Simulation summary

## oxidative attack of aqueous ClO⁻ on the Si–Ge bond of the SiH3–GeH3 cluster model of SiGe, 3 further explicit waters, etchant at 1 mol/L, one-step oxidation
PBE0-D3(BJ)/SMD//B3LYP-D4 results
remark: this method missed its lab check
Gibbs energy change ΔG for forming the prereaction complex from the separated reactants at 25 °C: 27.1 kJ mol⁻¹
Gibbs energy of the transition state relative to the separated reactants (Si-O forms, Ge-O forms, Si-Ge breaks and O-Cl breaks, 25 °C): 54.0 kJ/mol
ΔG of the product complex vs. separated reactants (25 °C): -364.2 kJ mol⁻¹

## W on Ga's site with added H near the interface of amorphous Al2O3 on β-Ga2O3(-201), 0.3 Å into the β-Ga2O3 from interface 1
hybrid DFT (HSE06) results
remark: one site in one model
net magnetic moment (spin only) in charge state -1: 1 μB
Hirshfeld spin population of the most spin-polarized atom, W, charge state -1: 0.76 μB

## bare molybdenum (110) substrate, gain peak (mostly the umbrella of CH3 bonded to two Mo and Pt) in the infrared difference spectrum (after less before, reacting groups only, field normal to the surface, 20 cm-1 line width) of the step Pt(MeCp)Me3 → Pt(MeCp)Me2* + Me*, 1.1 nm² cell
r2SCAN+rVV10 results
remark: such values missed their lab check in r2SCAN+rVV10; other bonds also changed, which the equation doesn't show; the product may have lower forms
harmonic frequency: 1184 cm⁻¹

## SiH2Cl2* dissociation to SiHCl2* + H* on the (10-12) face of Si-terminated NbSi2 carrying 7.8 CH3 per nm², 1.53 nm² cell
r2SCAN+rVV10//rev-vdW-DF2 results
remark: the same calculation in rev-vdW-DF2 missed its lab check on clean surfaces' barriers; the surface itself rearranges; the layer rearranges into a higher form than its reference, and a lower one may exist; may include a further rebuilding of the surface; the barrier may be far too high, as the top wasn't joined to the reactant; no saddle, as the path falls straight to the products
height of the proposed path's energy maximum above the individually adsorbed products: 1.09 eV

## aqueous cleavage of the Zn-O bond of Zn(OH)(H2O)2-OZn(OH)(H2O)2 (a cluster model of an oxide of In, Ga, Zn or Sn, such as IGZO or ITO) by HF with H3O⁺, 3 further explicit waters, etchant at 1 mol/L, its parts already together, a path on which the metal first binds the new group
LC-ωPBE-D3(BJ)/SMD//B3LYP-D4 results
remark: this method missed its lab check; the metal has fewer neighbors than in many solids, so may react far more easily than its film; the metal may hold too few waters; ωB97M-V's barriers on metals are below measured ones; forms with a further bridge, which can be much lower, were left out
Gibbs free energy of activation ΔG‡ at 25 °C for the greatest climb from the reactants or any previously reached minimum: 36.9 kJ mol⁻¹
common logarithm of the transition-state theory (TST) rate per bond per second with 1 molar pre-associated etchant at 25 °C: 6.3

## reaction BH2(NiPr2)(g) + e⁻ → BH(NiPr2)⁺(g) + H(g) + 2e⁻
ωB97M-V//ωB97X-D3(BJ) results
remark: not checked against measurements
thermochemical threshold at 0 K: 10.24 eV

## a-InGaZnO (In:Ga:Zn = 2:1:2), O atom (of a hydroxyl; neighbours Zn at 2.04 Å (which has 5 O), Zn at 2.08 Å (4 O), In at 2.26 Å (5 O); H at 0.989 Å; 0.99 Å from the defect) at interstitial H (charge -1; as a hydroxyl; nearest metals Zn at 2.4 Å, Zn at 2.5 Å, In at 2.7 Å, In at 2.9 Å and In at 3.0 Å)
HSE06 on r2SCAN geometries results
remark: such values missed their lab check; a learned potential made the glass; it may ionize in a larger cell; metals trap two of the electrons, and in HSE06 such forms are almost never as stable as charge +1; includes a lasting rearrangement of the glass
oxygen-17 quadrupolar coupling C_Q: -4.13 MHz
quadrupolar asymmetry: 0.48

## monoclinic hafnium(IV) oxide, S_O–V_O complex, on the O site with 3 Hf neighbours at a mean 2.08 Å and the O site with 3 Hf neighbours at a mean 2.08 Å, net spin 1 μB at charge +3 and 0 μB at charge +2, in a metastable form at charge +3
DD-r2SCAN results
remark: it has rearranged away from the named sites; one charge is never the lowest (negative U); such values missed their lab check
Eem^vert (e⁻ capture, initial q = +3): 4.16 eV
vertical photoionization energy for electron emission from charge state +2: 6.48 eV

## gaseous PPhCl2, name: dichloro(phenyl)phosphine
G0W0@ωB97X-D3(BJ)//ωB97X-D3(BJ) results
negative of the energy of occupied level 1 relative to vacuum, counted from the highest, degenerate levels grouped: 9.7 eV
negative of the energy of occupied level 2 relative to vacuum, counted from the highest, degenerate levels grouped: 9.7 eV
negative of the energy of occupied level 3 relative to vacuum, counted from the highest, degenerate levels grouped: 11.4 eV
negative of the energy of occupied level 4 relative to vacuum, counted from the highest, degenerate levels grouped: 11.7 eV
negative of the energy of occupied level 5 relative to vacuum, counted from the highest, degenerate levels grouped: 12.0 eV
negative of the energy of occupied level 6 relative to vacuum, counted from the highest, degenerate levels grouped: 12.8 eV

## elementary step AlCl2F* + * → AlCl2* + F* on NiAl(100) with Al termination
optB88-vdW//rev-vdW-DF2 results
remark: this method puts whole depositions too far uphill
surface reaction energy ΔE, each adsorbate in its own cell: 0.14 eV

## transition state for N diffusion into Al-terminated Al3Ti(110), 1.4 N atoms/nm², between its most stable site on the surface and that up to 2.15 Å deep
rev-vdW-DF2 results
N z-coordinate relative to the top atoms of the clean slab (positive towards vacuum): -1.98 Å
nearest-neighbor N–Al distance: 1.88 Å
nearest-neighbor N–Ti distance: 1.93 Å
Bader charge of the nitrogen atom: -2.12 e

## zinc-blende GaAs (F-43m), interstitial Ti, charge +1, 3 unpaired electrons, no free-carrier scattering, 1e20 defects/cm³
r2SCAN + T-matrix and Boltzmann transport results
remark: this method missed its lab check on dopants that give free carriers; the defect's scattering is probably a little low; leaves out scattering by the defect's spin or reorientation
mean phonon-defect scattering rate at 0.5 THz (force-constant perturbation only): 0.015 ns⁻¹
mean phonon-defect scattering rate at 1 THz (force-constant perturbation only): 0.30 ns⁻¹
mean phonon-defect scattering rate at 1.5 THz (force-constant perturbation only): 2.8 ns⁻¹
mean phonon-defect scattering rate at 2 THz (force-constant perturbation only): 41 ns⁻¹
mean phonon-defect scattering rate at 3 THz (force-constant perturbation only): 84 ns⁻¹
mean phonon-defect scattering rate at 4 THz (force-constant perturbation only): 36 ns⁻¹